crystal; case; theory; directionally averaged hole effective mass (harmonic mean) [m₀]; energy difference ΔE with respect to the unstrained lattice [meV per atom]; ⟨σ∥⟩ (tension positive) [GPa]
cubic Li3Sb; +1.6% (001) biaxial strain, out-of-plane dimension fixed; MS2; 0.302; 2.044; 1.157